Calculated properties

compound	symmetry	case	theory	remark	result
SiC	P63mc	Nb_Si at an a-type edge threading dislocation, 4H form, slip vector 1/3⟨11-20⟩ on (1-100), line sense along [0001], best core structure found by energy, defect repeat distance along the line 10.1 Å	dielectric-dependent r2SCAN hybrid on r2SCAN geometries	the same calculation in r2SCAN missed its lab check in Si; may not be converged with the cell's size; a better reconstructed core would probably bind less	defect–dislocation interaction energy at E_F = E_g/2 above the VBM, attraction counted as positive, charge 0 at the core and +1 in bulk 3.80 eV
GaAs	F-43m	Te on As's site at the Ga core of the perfect 60° dislocation, Burgers vector 1/2⟨110⟩, line along ⟨110⟩, glide plane (111), core structure: glide set, with a 5/7 ring and a single period, one defect per 16.0 Å of line	HSE06 on r2SCAN geometries	the same calculation in r2SCAN missed its lab check in Si; includes the potential of a charged line, which depends on the cell	defect–dislocation binding energy for q = +1, positive for attraction 0.29 eV
indium phosphide (InP)	F-43m	Ga_In at the P core of the 30° Shockley partial dislocation, Burgers vector 1/6⟨112⟩, line along ⟨110⟩, glide plane (111), core structure: glide set, with its core atoms paired along the line, one defect per 16.7 Å of line	r2SCAN meta-GGA	this method missed its lab check in Si	defect–dislocation binding energy for q = 0, positive for attraction 0.15 eV
Ge	Fd-3m	interstitial iron atom at a 90° Shockley partial dislocation, Burgers vector 1/6⟨112⟩, line along ⟨110⟩, glide plane (111), core structure: glide set, with the double-period reconstruction, one defect per 16.1 Å of line	r2SCAN meta-GGA	this method missed its lab check in Si	defect–dislocation interaction energy, attraction counted as positive, Fermi energy 0.02 eV above the valence band edge 0.50 eV; defect–dislocation interaction energy, attraction counted as positive, Fermi energy 0.24 eV above the valence band edge 0.72 eV